{"compound": "L12 Co3Ti", "system": "+3% biaxial strain in the (110) plane", "method": "MVS", "remark": "doubtful", "density of states N(E) averaged over approximately EF ± 0.2 eV [states/eV per atom]": 0.984, "Fermi-surface average of vF [10⁵ m/s]": 2.422, "spin polarisation near the Fermi level [%]": -92.21, "maximum spin magnetic moment on a single atom [μB]": 1.349}